formula  symmetry  case  theory  remark  result  experiment
Co6TaTi5(010)  Cmmm  6.3 Å thick film  r2SCAN  doubtful  mean distance to the nearest neighbour 2.521 Å; distance between the film's outermost nuclei 4.406 Å; shortest distance between two atoms 2.431 Å  -
B-niobium(V) oxide  -  substitutional yttrium impurity at the niobium site (YNb), 8.33% Y-doped  PBEsol  -  calculated widest gap near the Fermi level 2.176 eV; calculated gap between filled and empty levels 0.000 eV  undoped Nb2O5 (phase not stated): band gap = 3.4 eV (approximate)
IrRu3  P6_3/mmc  substitutional nickel impurity at the ruthenium site (NiRu), 1 in every 18 substituted  PBEsol  -  substitution energy 0.46 eV  -
Mg4SnSiO8  C2/m  neutral Si interstitial, 28-atom cell, from the pure elements  r2SCAN  -  formation energy 4.58 eV  -
palladium silicide  Fm-3m  substitutional arsenic impurity at the silicon site (AsSi), 1 in every 8 substituted  PET-OMat-S (machine-learned potential)  -  substitution energy 1.15 eV  -
ordered Hg0.4Zn0.6S0.4Te0.6(010)  Imm2  6.4 Å thick film  r2SCAN  -  mean distance to the nearest neighbour 2.507 Å; distance between the film's outermost nuclei 5.023 Å; shortest distance between two atoms 2.290 Å  -
ordered Hf2BiSb0.5P0.5  P-3m1  substitutional zirconium impurity at the hafnium site (ZrHf) (3-fold site), 6.25% Zr-doped  r2SCAN  -  density of states within about 0.4 eV of the Fermi level 0.298 states/eV per atom  -
Al3As5B2(100)  I-4m2  7.4 Å thick film  HISS  -  calculated smallest direct gap 1.712 eV  -
BiCl6CsMn  P312  -  HSE06  -  volume 35.7 Å³ per atom  -
CoFeNi2(11-20)  P-3m1  7.4 Å thick film  r2SCAN+rVV10  -  density of states within about 0.2 eV of the Fermi level 0.987 states/eV per atom; spin polarisation near the Fermi level -66.75 %; largest spin moment on one atom 3.254 μB  -
Al4Ba2CuGa3  P-4m2  -  rev-vdW-DF2  -  density of states within about 0.4 eV of the Fermi level 0.373 states/eV per atom  -
Co2Pt2NiAl  -  (110) film, about 8 Å thick, with B for the outermost Al  HSE06  -  calculated band gap 0.00 eV  -
Ce2CuMg4Pt  Amm2  -  HSE06  -  calculated band gap 0.00 eV  -
O5Sr2Ti2  P4/mmm  -  SOGGA11  -  density of states within about 0.4 eV of the Fermi level 0.357 states/eV per atom  -
AsCd4ISe2(100)  I-42m  15.6 Å thick film  HSE06  -  calculated smallest direct gap 1.649 eV  -
CsI6In2La  R3  -  PET-OMat-S (machine-learned potential)  -  shear modulus (Hill average) 2.10 GPa; Young's modulus (Hill average) 5.81 GPa; elastic constant C11 11.33 GPa; elastic constant C12 8.68 GPa; elastic constant C13 6.61 GPa; elastic constant C33 10.43 GPa  -